Ir(111) slab, initially bare, with I surface coverage of 3.9 atoms per square nanometre, lateral cell area of 0.76 nm²
functional: rev-vdW-DF2//r2SCAN+rVV10
remark: r2SCAN+rVV10 missed its lab check on level shifts
work function: 4.26 eV
ΔWF vs. unmodified surface: -1.50 eV

coherent epitaxial Nb film on W(100), 3 ML
functional: r2SCAN+rVV10
remark: the slab's magnetism may be an artefact
work function: 4.02 eV
d_min(first layer–W_sub): 2.80 angstrom
net Bader charge per atom of the first layer: 0.43 e
size of the outermost atomic layer's Hirshfeld spin moment, per atom: 0.01 Bohr magnetons
top-layer ε_d relative to E_F: 0.64 eV

surface-bound CN on the mixed Al/Co-terminated (110) plane of CoAl, simulation cell of 0.91 nm² in the surface plane
functional: rev-vdW-DF2
Φ(θ = 4.4 nm⁻²): 5.67 eV
layer-averaged Bader charge of the adsorbates at a surface density of 4.4 nm⁻²: -1.10 e
Φ(θ = 5.5 nm⁻²): 5.68 eV
layer-averaged Bader charge of the adsorbates at a surface density of 5.5 nm⁻²: -1.29 e
Φ(θ = 6.6 nm⁻²): 5.90 eV
layer-averaged Bader charge of the adsorbates at a surface density of 6.6 nm⁻²: -1.26 e

W(110) with an adlayer of O atoms, simulation cell of 1.14 nm² in the surface plane
functional: rev-vdW-DF2
remark: the surface itself rearranges; at best metastable in rev-vdW-DF2
Φ(θ = 19.3 nm⁻²): 6.69 eV
layer-averaged Bader charge of the adsorbates at a surface density of 19.3 nm⁻²: -1.02 e

an adlayer of EtCp on Ru(10-11), 0.93 nm² cell
functional: rev-vdW-DF2
remark: a forced packing, past saturation
Φ(θ = 4.3 nm⁻²): 3.54 eV
layer-averaged Bader charge of the adsorbates at a surface density of 4.3 nm⁻²: -0.46 e

Si-terminated Mo5Si3(110) with an adlayer of O atoms, simulation cell of 1.01 nm² in the surface plane
functional: rev-vdW-DF2
remark: the surface itself rearranges
Φ(θ = 19.9 nm⁻²): 5.58 eV
layer-averaged Bader charge of the adsorbates at a surface density of 19.9 nm⁻²: -1.48 e

pseudomorphic Pd on V(100), 3 monolayers
functional: r2SCAN+rVV10
remark: the slab's magnetism may be an artefact
work function: 5.09 eV
shortest interfacial bond length to substrate V: 2.56 angstrom
net Bader charge per atom of the first layer: -0.62 e
size of the outermost atomic layer's Hirshfeld spin moment, per atom: 0.04 Bohr magnetons
top-layer ε_d relative to E_F: -1.49 eV

an adlayer of MoCp on Mo(110), 1.75 nm² cell
functional: rev-vdW-DF2
remark: lies above a mixture of thinner and denser layers in rev-vdW-DF2
Φ(θ = 1.1 nm⁻²): 4.13 eV
layer-averaged Bader charge of the adsorbates at a surface density of 1.1 nm⁻²: -0.33 e
Φ(θ = 2.3 nm⁻²): 3.80 eV
layer-averaged Bader charge of the adsorbates at a surface density of 2.3 nm⁻²: -0.38 e

NiAl (nickel monoaluminide) (space group Pm-3m), suspended 0.85 nm diameter [111]-oriented nanowire, 24 atoms per unit cell, composition Al12Ni12
functional: PBEsol on rescaled r2SCAN geometries
remark: this method missed its lab check on elements' work functions
work function: 4.63 eV

Cu (copper) (space group Fm-3m), freestanding 0.72-nm-thick (100)-oriented thin film, 4 ML thick
functional: RPBE on rescaled r2SCAN geometries
remark: this method missed its lab check on elements' work functions
work function: 4.31 eV

pseudomorphic Ti film on the bare Ta-terminated θ-TaN(0001) surface, 2 ML
functional: r2SCAN+rVV10
remark: the slab's magnetism may be an artefact
work function: 4.23 eV
d_min(first layer–Ta_sub): 2.86 angstrom
size of the outermost atomic layer's Hirshfeld spin moment, per atom: 1.19 Bohr magnetons
top-layer ε_d relative to E_F: 1.29 eV

an adlayer of atomic H on Si-terminated C54-TiSi2(111), 1.36 nm² cell
functional: rev-vdW-DF2
remark: the surface itself rearranges
Φ(θ = 13.2 nm⁻²): 4.65 eV
layer-averaged Bader charge of the adsorbates at a surface density of 13.2 nm⁻²: -0.64 e
Φ(θ = 13.9 nm⁻²): 4.65 eV
layer-averaged Bader charge of the adsorbates at a surface density of 13.9 nm⁻²: -0.63 e
Φ(θ = 17.6 nm⁻²): 4.68 eV
layer-averaged Bader charge of the adsorbates at a surface density of 17.6 nm⁻²: -0.61 e